First-principles data

formula	symmetry	case	method	remark	distance from Ta to P (the 4th to 6th nearest P) [Å]	stretching force constant between Ta and P (the 4th to 6th nearest P) [eV/Å²]
zinc-blende BP	F-43m	interstitial Ta, charge +1	HSE06 hybrid DFT	from a small supercell, whose images affect the defect strongly	2.50	10.0